Computed values

r2SCAN+rVV10 with HSE06 band edges gives I41/amd ScVO4(100) on I-42d AgGaTe2(101) a valence-band offset (ScVO4 minus AgGaTe2) of -3.75 eV and a conduction-band offset (ScVO4 minus AgGaTe2) of -0.67 eV.

r2SCAN+rVV10 with HSE06 band edges predicts that a Ta3N5 (001)/Tm2O2S (0001) stack (remark: 4f levels left out) has a valence-band offset (Ta3N5 minus Tm2O2S) of 0.10 eV and a conduction-band offset (Ta3N5 minus Tm2O2S) of -1.80 eV.

r2SCAN+rVV10 gives an InAs (100)/cubic CdSe (100) stack, lattice match 3 a valence-band offset (InAs minus CdSe) of 0.45 eV.

r2SCAN+rVV10 with HSE06 band edges gives a Ge2Sb2Te5 (0001)/UO2F2 (0001) stack a valence-band offset (Ge2Sb2Te5 minus UO2F2) of 3.46 eV and a conduction-band offset (Ge2Sb2Te5 minus UO2F2) of -0.51 eV.

r2SCAN+rVV10 with HSE06 band edges gives a cubic CdS (110)/CuAlTe2 (110) stack a valence-band offset (CdS minus CuAlTe2) of -1.42 eV.

r2SCAN+rVV10 with HSE06 band edges gives P-1 HfZrO4(001) [baddeleyite (001)] on Cmce Bi2TeO6(010) a valence-band offset (HfZrO4 minus Bi2TeO6) of -0.43 eV and a conduction-band offset (HfZrO4 minus Bi2TeO6) of 1.97 eV.

r2SCAN+rVV10 with HSE06 band edges gives a ZnGa2Se4 (100)/La4Ti3O12 (10-14) stack a valence-band offset (ZnGa2Se4 minus La4Ti3O12) of 1.72 eV and a conduction-band offset (ZnGa2Se4 minus La4Ti3O12) of -0.35 eV.

r2SCAN+rVV10 with HSE06 band edges predicts that an InGaO3 (11-20)/AgGaS2 (101) stack has a valence-band offset (InGaO3 minus AgGaS2) of -1.99 eV and a conduction-band offset (InGaO3 minus AgGaS2) of -0.96 eV.

r2SCAN+rVV10 with HSE06 band edges gives an InP (110)/tetragonal BaTiO3 (100) stack a valence-band offset (InP minus BaTiO3) of 1.97 eV and a conduction-band offset (InP minus BaTiO3) of 0.07 eV.

r2SCAN+rVV10 with HSE06 band edges gives P-3m1 ZrSe2(0001) on I-42d AgGaS2(110) a valence-band offset (ZrSe2 minus AgGaS2) of 0.70 eV and a conduction-band offset (ZrSe2 minus AgGaS2) of -0.72 eV.

r2SCAN+rVV10 gives a Si3Ge (112) [diamond structure (110)]/CuBr (110) stack (remark: this method missed its lab check) a valence-band offset (Si3Ge minus CuBr) of -0.15 eV and a conduction-band offset (Si3Ge minus CuBr) of -0.56 eV.

HSE06 predicts that a Si3Ge (112) [diamond structure (110)]/cubic ZnS (110) stack (remark: not checked against measurements) has a valence-band offset (Si3Ge minus ZnS) of 2.03 eV and a conduction-band offset (Si3Ge minus ZnS) of -0.54 eV.

r2SCAN+rVV10 with HSE06 band edges predicts that P-3m1 CaZn2As2(0001) on R-3c Al2O3(0001) has a valence-band offset (CaZn2As2 minus Al2O3) of 3.34 eV and a conduction-band offset (CaZn2As2 minus Al2O3) of -3.64 eV.

r2SCAN+rVV10 with HSE06 band edges predicts that an AgLaOS (001)/As2Te3 (100) stack has a valence-band offset (AgLaOS minus As2Te3) of 0.17 eV and a conduction-band offset (AgLaOS minus As2Te3) of 1.90 eV.

r2SCAN+rVV10 with HSE06 band edges gives a MgH2 (110)/InGaAs2 (100) [zincblende (110)] stack a valence-band offset (MgH2 minus InGaAs2) of -2.28 eV and a conduction-band offset (MgH2 minus InGaAs2) of 2.04 eV.

r2SCAN+rVV10 with HSE06 band edges gives a Cu2MgSiS4 (010)/tetragonal ZrO2 (101) stack a valence-band offset (Cu2MgSiS4 minus ZrO2) of 3.23 eV and a conduction-band offset (Cu2MgSiS4 minus ZrO2) of 0.64 eV.

r2SCAN+rVV10 with HSE06 band edges predicts that a CaPtO3 (110)/cubic CdSe (110) stack has a valence-band offset (CaPtO3 minus CdSe) of 0.31 eV and a conduction-band offset (CaPtO3 minus CdSe) of 2.03 eV.

HSE06 gives P-4m2 AlInAs2(100) [zincblende (110)] on I-42d AgInS2(110), fit 2 (remark: not checked against measurements) a valence-band offset (AlInAs2 minus AgInS2) of 0.94 eV and a conduction-band offset (AlInAs2 minus AgInS2) of 0.89 eV.

r2SCAN+rVV10 predicts that an AlSb (110)/CuAlTe2 (110) stack has a valence-band offset (AlSb minus CuAlTe2) of 0.10 eV.

r2SCAN+rVV10 with HSE06 band edges gives P21/c La2SiO5(010) on F-43m ScPdSb(100) a valence-band offset (La2SiO5 minus ScPdSb) of -4.38 eV and a conduction-band offset (La2SiO5 minus ScPdSb) of 1.46 eV.

r2SCAN+rVV10 with HSE06 band edges gives an IrAs3 (100)/Ca2PI (10-14) stack a valence-band offset (IrAs3 minus Ca2PI) of 1.20 eV and a conduction-band offset (IrAs3 minus Ca2PI) of -0.39 eV.

Experimentally, the interface of GaAs with In0.5Ga0.5P has a conduction band offset of 0.12 eV (In0.5Ga0.5P's edge is the higher). Experimentally, the interface of In0.5Ga0.5P with GaAs has a valence band offset of 0.24 eV (in size, capacitance profiling). r2SCAN+rVV10 with dielectric-dependent hybrid r2SCAN band edges predicts that an InGaP2 (001) [zincblende (100)]/GaAs (100) stack, lattice match 2 (remark: not checked against measurements) has a valence-band offset (InGaP2 minus GaAs) of -0.37 eV and a conduction-band offset (InGaP2 minus GaAs) of 0.17 eV.

r2SCAN+rVV10 with dielectric-dependent hybrid r2SCAN band edges gives a MgGeAs2 (001)/cubic CuI (100) stack (remark: not checked against measurements) a valence-band offset (MgGeAs2 minus CuI) of -0.36 eV and a conduction-band offset (MgGeAs2 minus CuI) of -1.61 eV.

r2SCAN+rVV10 with HSE06 band edges predicts that an AcOBr (001)/InGaSb2 (001) [zincblende (100)] stack has a valence-band offset (AcOBr minus InGaSb2) of -3.21 eV and a conduction-band offset (AcOBr minus InGaSb2) of 1.86 eV.

r2SCAN+rVV10 with HSE06 band edges gives a ferroelectric orthorhombic HfO2 (110)/cubic GeTe (110) stack a valence-band offset (HfO2 minus GeTe) of -3.71 eV and a conduction-band offset (HfO2 minus GeTe) of 2.05 eV.

r2SCAN+rVV10 with HSE06 band edges gives a ZnSiAs2 (110)/CuAlSe2 (110) stack (remark: not checked against measurements) a valence-band offset (ZnSiAs2 minus CuAlSe2) of 0.64 eV and a conduction-band offset (ZnSiAs2 minus CuAlSe2) of 0.02 eV.

r2SCAN+rVV10 with HSE06 band edges gives R3m InGaZnO4(11-20) on P42/ncm AuI(001) a valence-band offset (InGaZnO4 minus AuI) of -1.76 eV and a conduction-band offset (InGaZnO4 minus AuI) of -0.88 eV.

r2SCAN+rVV10 with HSE06 band edges gives a Rb2PaF7 (001)/GdTaO4 (11-1) stack (remark: 4f levels left out) a valence-band offset (Rb2PaF7 minus GdTaO4) of -2.26 eV and a conduction-band offset (Rb2PaF7 minus GdTaO4) of -1.94 eV.

r2SCAN+rVV10 with HSE06 band edges gives an As2S3 (010)/PbZrO3 (100) stack a valence-band offset (As2S3 minus PbZrO3) of 0.28 eV and a conduction-band offset (As2S3 minus PbZrO3) of -0.55 eV.

r2SCAN+rVV10 with HSE06 band edges gives an AgCuS (010)/AgInS2 (110) stack a valence-band offset (AgCuS minus AgInS2) of 0.75 eV and a conduction-band offset (AgCuS minus AgInS2) of 0.42 eV.

r2SCAN+rVV10 gives a ZnGeP2 (101)/ZnGeAs2 (101) stack, lattice match 2 (remark: not checked against measurements) a valence-band offset (ZnGeP2 minus ZnGeAs2) of -0.45 eV and a conduction-band offset (ZnGeP2 minus ZnGeAs2) of 0.35 eV.

r2SCAN+rVV10 with HSE06 band edges predicts that a SrCN2 (01-12)/TiO2 (112) [I4_1/amd] stack has a valence-band offset (SrCN2 minus TiO2) of 1.51 eV and a conduction-band offset (SrCN2 minus TiO2) of 2.32 eV.